DFT results

[r2SCAN+D3(BJ)] potassium monofluorophosphate [Pnma], neutral missing K atom (8-fold site), supercell size: 28 atoms: net spin moment of the cell = 1 μB, largest spin moment on one atom = 0.139 μB
[r2SCAN+rVV10] TaMoSe4 [Cm], neutral missing Se atom (site 2 of 4), supercell size: 36 atoms: density of states within about 0.4 eV of the Fermi level = 0.407 states/eV per atom
[r2SCAN] MoVS4 [Pmma], freestanding sheet, layer count 1: theoretical band gap = 0.00 eV
[PBE] PdNiGe2 [Pmn21], (100)-oriented surface, t_film = 5.4 Å: surface energy = 1.11 J/m²
[HSE06@PBE] CdHgZnTe3 [Imm2]: theoretical band gap = 1.05 eV
[LDA (VWN)] nickel bromide [R-3m], freestanding sheet, layer count 1: net moment = 0.67 μB per atom
[PBEsol] WSi2, (0001) film, about 9 Å thick: lattice constant a = 4.583 Å, lattice constant b = 7.937 Å, mean distance to the nearest neighbour = 2.485 Å, height between the outermost atoms = 6.739 Å
[PBEsol] Sr2Li2AlSn [P63mc]: density = 3.365 g/cm³, mean distance to the nearest neighbour = 3.073 Å, lattice constant a = 5.034 Å, lattice constant c = 15.06 Å, mean distance from Sn to its 3 nearest neighbours = 2.909 Å, mean distance from Al to its 3 nearest neighbours = 2.929 Å
[PBEsol] Fe3NiB2 [Fmm2], (110)-oriented surface, t_film = 7.2 Å: density of states within about 0.2 eV of the Fermi level = 0.651 states/eV per atom, spin polarisation near the Fermi level = -32.70 %, largest spin moment on one atom = 2.504 μB
[optB88-vdW] epsilon-iron monosilicide, (001)-oriented surface, t_film = 4.4 Å: net moment = 0.82 μB per atom
[HSEsol] LiCuS2 [Pnnm]: theoretical smallest direct gap = 1.721 eV
[PBEsol] Mg2SiGeO6 [Cm], neutral interstitial F, supercell size: 30 atoms: net spin moment of the cell = 1 μB, largest spin moment on one atom = 0.258 μB
[PET-OMat-S+D3(BJ) (machine-learned potential)] ScSbSe2Te [R3m], sheet, 1 layer: cleavage energy = 0.49 J/m²
[optB88-vdW] MgZrRuIn [P4mm], (110) surface, 6.9 Å film (remark: doubtful: it includes the strain energy of another functional's geometry): surface energy = 1.47 J/m²
[SevenNet-l3i5 (machine-learned potential)] KNi2Se2 [I4/mmm], (100) surface, 5.8 Å film: surface energy = 0.35 J/m²
[r2SCAN] GaAlO3 [R32], neutral missing Ga atom, supercell size: 40 atoms: net spin moment of the cell = 3 μB, largest spin moment on one atom = 0.467 μB
[HSE06] tetradymite-type Bi2Se2Te, neutral Bi antisite on the Se site, supercell size: 35 atoms (remark: doubtful): net spin moment of the cell = 1 μB
[MACE-MPA-0 (machine-learned potential)] Al8P3As2Sb3 [P3m1], neutral Al-on-P antisite (site 3 of 3), 48-atom cell, from the pure elements: defect formation energy = 2.57 eV
[LDA] Zr2GeSiO8 [I-4], neutral missing O atom (next to 1 Si), supercell size: 24 atoms, reference: pure elements (remark: doubtful: it includes the strain energy of another functional's geometry): defect formation energy = 6.41 eV
[LDA] C49 titanium disilicide, (001)-oriented surface, t_film = 7.1 Å: surface energy = 1.96 J/m²
[SevenNet-0+D3(BJ) (machine-learned potential)] InGaAl4P4As2 [C2], neutral interstitial Ga, supercell size: 48 atoms, reference: pure elements: defect formation energy = 1.92 eV
[r2SCAN+D3(BJ)] face-centered cubic magnesium, neutral interstitial N, supercell size: 27 atoms, reference: pure elements (remark: doubtful: it includes the strain energy of another functional's geometry): defect formation energy = -1.64 eV
[r2SCAN] Ga3Al2BAsSb5 [P1], neutral interstitial H, supercell size: 24 atoms: theoretical gap between filled and empty levels = 0.000 eV
[PBE] Al3P2As, film, in (100) orientation,, roughly 8 Å in thickness, a {110} face of the cubic parent, outermost arsenic substituted with antimony: electron affinity = 4.20 eV